| Crystal | Symmetry | System | Method | Substitution energy E_sub [eV] |
|---|---|---|---|---|
| CaMgIn | I4/mmm, No. 139 | Zn incorporated on the Mg sublattice, 1 in every 10 substituted | PBEsol | 0.03 |
| Ti₂AlN MAX phase | - | Nb incorporated on the Ti sublattice, 1 in every 16 substituted | r2SCAN | 0.86 |